Computed values

Within LDA, a 2D slab of MoSSe (+4.8% in-plane biaxial strain) is found to have an E(ε) − E(0) of 64.12 meV per atom and an average in-plane stress (tensile positive) of 6.655 N/m.